First-principles data

[HSE03+SOC] Zr2PSeS (space group P2/m, monoclinic) (remark: doubtful: it includes the strain energy of another functional's geometry): energy of mixing from Zr2PS2 and Zr2PSe2 in the R-3m structure = -0.280 meV/atom